First-principles data

formula & space group & system & functional & remark & result \\
\hline
hydroxylated (-111) surface of monoclinic HfO2 (2.3 terminal OH/nm², 2.3 bridging OH/nm², 2.3 H2O/nm²) & - & surface Hf atom (bonded to 6 O, and to O of the adsorbate; 2.0 Å below the adsorbate-free surface's top heavy atom) beside intact adsorbed MeOH, 0.76 nm⁻² coverage & r²SCAN ΔSCF on r²SCAN+rVV10 geometries & its lab check passed, but had no case like this; its calibration, in a metal, may not carry over; less sure for a transition metal in a compound & core-level Hf 4f7/2 binding energy (from the vacuum level of the adsorbate-free surface, calibrated to one measured line) 21.13 eV \\
an O vacancy with added F near the interface of SiO2 on Si(001) (model 3) & - & 0.4 Å into the amorphous SiO2 from interface 1 & hybrid DFT (HSE06) & one site in one model & net spin moment (charge state +1) 0.00 μB; length of the F atom's shortest bond, to Si (charge state +1) 1.710 Å; intrinsic atomic orbital (IAO) charge of the F atom (charge state +1) -0.46 e \\
excess Ti atom in non-crystalline Si2N2O & - & charge +1, Fermi level at the gap centre, ⟨lowest-energy site⟩ averaged over the simulation cells & PBEsol on r²SCAN geometries & not checked against measurements; a learned potential made the glass; the guest binds to a flaw of the glass in some cells; the glass settled further in some cells & solution energy (against bulk Ti) -0.36 eV; solution energy (against a free Ti atom) -6.18 eV \\
GaN & - & point defect Pd_Ga, charge -1, spin 1, about Cs symmetry, nucleus: N with 3 Ga at 1.87 to 1.91 Å and 1 Pd at 2.15 Å, 2.15 Å from the atom with the most spin, mean of 2 alike & hybrid DFT (HSE06) & - & net p spin on the atom (in its PAW sphere) 0.071 electrons \\
gaseous SiF4(NH3) & - & name: amminetetrafluorosilicon & binary-encounter-Bethe (BEB) theory on G0W0 levels//ωB97X-D3(BJ) & not checked against measurements & total electron-impact ionization cross section at 15 eV 0.0945 Å²; total electron-impact ionization cross section at 20 eV 1.34 Å²; total electron-impact ionization cross section at 30 eV 4.45 Å²; total electron-impact ionization cross section at 50 eV 7.83 Å²; total electron-impact ionization cross section at 70 eV 9.22 Å²; total electron-impact ionization cross section at 100 eV 9.80 Å² \\
hydroxylated α-Al2O3(0001) surface with 15.3 bridging OH groups per nm² & - & band of the O-H stretch of OH bonded to two Al (the higher in wavenumber of 2 such; 3 modes per cell) at the reacting site before the step Ru(chd)(CO)3 → Ru(chd)(CO)2* + CO (chd = 1,3-cyclohexadiene), computational cell 1.4 nm² in area & r²SCAN+rVV10 & such values missed their lab check in r2SCAN+rVV10 & harmonic wavenumber (intensity-weighted mean) 3865 cm-1; anharmonic wavenumber (Morse estimate) 3678 cm-1; harmonic wavenumber with D in place of H 2813 cm-1 \\
MgAl2O4 spinel & Fd-3m & Sr on Al's site & hybrid DFT (HSE06) & - & distance from the Sr atom to its nearest neighbour, O (charge +1) 2.23 Å; displacement of the Sr atom from the lattice site (charge +1) 0.00 Å; distance from the Sr atom to its nearest neighbour, O (charge 0) 2.25 Å; displacement of the Sr atom from the lattice site (charge 0) 0.08 Å; distance from the Sr atom to its nearest neighbour, O (charge -1) 2.29 Å; displacement of the Sr atom from the lattice site (charge -1) 0.01 Å \\
excess Zn atom in non-crystalline MgSiO3 & - & charge +2, Fermi level at the gap centre, ⟨lowest-energy site⟩ averaged over the simulation cells & r²SCAN+rVV10 on r²SCAN geometries & not checked against measurements; a learned potential made the glass & solution energy (against bulk Zn) -0.39 eV; solution energy (against a free Zn atom) -2.07 eV \\